ωB97M-V//ωB97X-D3(BJ) run on the gas-phase abstraction Rh(C2H4)2(acac) + H → Rh(CH3C(O)CHC(CH2)O)(C2H4)2 + H2, acac: acetylacetonate finished: Eckart tunneling correction factor for the highest transition state at 100 °C = 4.6, Eckart tunneling correction factor for the highest transition state at 200 °C = 2.5, Eckart tunneling correction factor for the highest transition state at 300 °C = 1.9, Eckart tunneling correction factor for the highest transition state at 400 °C = 1.6
ωB97M-V//ωB97X-D3(BJ) run on the gas-phase abstraction BCl3 + SiCl3 → BCl2 + SiCl4 finished: Eckart tunneling correction factor for the highest transition state at 100 °C = 1, Eckart tunneling correction factor for the highest transition state at 200 °C = 1, Eckart tunneling correction factor for the highest transition state at 300 °C = 1, Eckart tunneling correction factor for the highest transition state at 400 °C = 1
ωB97M-V//ωB97X-D3(BJ) run on the gas-phase addition MoO2(acac)2 + SiH4 → MoH(O)(SiH3O)(acac)2, acac: acetylacetonate finished: Eckart tunneling correction factor for the highest transition state at 100 °C = 1, Eckart tunneling correction factor for the highest transition state at 200 °C = 1, Eckart tunneling correction factor for the highest transition state at 300 °C = 1, Eckart tunneling correction factor for the highest transition state at 400 °C = 1
ωB97M-V//ωB97X-D3(BJ) run on gas-phase reaction HN(CH3)2 + SiH(NH2)3 → H2 + Si(NH2)3(N(CH3)2), second reactant: a molecular model of a hydride on nitride; surface modeled: silicon nitride finished: Eckart tunneling correction factor for the highest transition state at 100 °C = 3.6, Eckart tunneling correction factor for the highest transition state at 200 °C = 2.1, Eckart tunneling correction factor for the highest transition state at 300 °C = 1.6, Eckart tunneling correction factor for the highest transition state at 400 °C = 1.4
ωB97M-V//ωB97X-D3(BJ) run on oxo-transfer reaction WOCl4 + CO → WCl4 + CO2 in the gas phase finished: Eckart transmission coefficient at 100 °C for the highest-energy transition state of the singlet path = 1.2, Eckart transmission coefficient at 200 °C for the highest-energy transition state of the singlet path = 1.1, Eckart transmission coefficient at 300 °C for the highest-energy transition state of the singlet path = 1.1, Eckart transmission coefficient at 400 °C for the highest-energy transition state of the singlet path = 1.1
ωB97M-V//ωB97X-D3(BJ) run on gas-phase reaction Hf(MeCp)2(CH3)2 + Si(NH2)4 → Hf(MeCp)2(CH3)(NH2) + Si(CH3)(NH2)3, second reactant: a molecular model of an amino group; surface modeled: silicon nitride (remark: another of the model's groups binds in the highest saddle, which may lie too low) finished: Eckart tunneling correction factor for the highest transition state at 100 °C = 1, Eckart tunneling correction factor for the highest transition state at 200 °C = 1, Eckart tunneling correction factor for the highest transition state at 300 °C = 1, Eckart tunneling correction factor for the highest transition state at 400 °C = 1
ωB97M-V//ωB97X-D3(BJ) run on the gas-phase oxidative addition Ru(dmbd)(CO)2 + H2 → RuH2(dmbd)(CO)2, dmbd: 2,3-dimethylbutadiene finished: Eckart tunneling correction factor for the highest transition state at 100 °C = 1, Eckart tunneling correction factor for the highest transition state at 200 °C = 1, Eckart tunneling correction factor for the highest transition state at 300 °C = 1, Eckart tunneling correction factor for the highest transition state at 400 °C = 1
ωB97M-V//ωB97X-D3(BJ) run on the gas-phase protolysis Rh(acac)(cod) + N2H4 → Rh(NH2NH)(cod) + Hacac, Hacac: acetylacetone (enol), acac: acetylacetonate, cod: 1,5-cyclooctadiene finished: Eckart tunneling correction factor for the highest transition state at 100 °C = 1, Eckart tunneling correction factor for the highest transition state at 200 °C = 1, Eckart tunneling correction factor for the highest transition state at 300 °C = 1, Eckart tunneling correction factor for the highest transition state at 400 °C = 1
ωB97M-V//ωB97X-D3(BJ) run on the gas-phase abstraction In(CH3)3 + OH → In(CH2)(CH3)2 + H2O finished: Eckart tunneling correction factor for the highest transition state at 100 °C = 1, Eckart tunneling correction factor for the highest transition state at 200 °C = 1, Eckart tunneling correction factor for the highest transition state at 300 °C = 1, Eckart tunneling correction factor for the highest transition state at 400 °C = 1
ωB97M-V//ωB97X-D3(BJ) run on gas-phase ligand exchange Rh(cod)Cp + AlH3 → RhH(cod) + AlH2Cp, cod: 1,5-cyclooctadiene finished: Eckart tunneling correction factor for the highest transition state at 100 °C = 1, Eckart tunneling correction factor for the highest transition state at 200 °C = 1, Eckart tunneling correction factor for the highest transition state at 300 °C = 1, Eckart tunneling correction factor for the highest transition state at 400 °C = 1
ωB97M-V//ωB97X-D3(BJ) run on gas-phase ligand exchange between AlCl3 and SiH2I2 to form AlCl2I and SiH2ClI finished: Eckart tunneling correction factor for the highest transition state at 100 °C = 1, Eckart tunneling correction factor for the highest transition state at 200 °C = 1, Eckart tunneling correction factor for the highest transition state at 300 °C = 1, Eckart tunneling correction factor for the highest transition state at 400 °C = 1
ωB97M-V//ωB97X-D3(BJ) run on gas-phase reaction of MoF6 with HN(CH3)2 to form Mo(N(CH3)2)F5 by proton transfer and HF elimination finished: Eckart tunneling correction factor for the highest transition state at 100 °C = 1, Eckart tunneling correction factor for the highest transition state at 200 °C = 1, Eckart tunneling correction factor for the highest transition state at 300 °C = 1, Eckart tunneling correction factor for the highest transition state at 400 °C = 1